{"compound": "bare Ge(100) slab with p(2×2) dimer buckling", "system": "surface Ge atom (bonded to 3 Ge, and to I of the adsorbate; 0.5 Å below the adsorbate-free surface's top heavy atom) beside reacted HI (split into I (on Ge) and H (on Ge)), areal coverage of 0.78 per square nanometer", "method": "PBEsol ΔSCF on r2SCAN+rVV10 geometries", "remark": "its lab check passed, but had no case like this; a 3p hole stands in for the 3d one; other products may be lower", "E_B(Ge 3d5/2) (adsorbate-free surface E_vac = 0, calibrated to one experimental line) [eV]": 34.11, "Ge 3d5/2 binding energy shift relative to the substrate peak [eV]": 0.29}